Calculated properties

ordered Sc0.6In0.4N [I4/mmm, No. 139] by PET-OMat-S (machine-learned potential) -> K0 180 GPa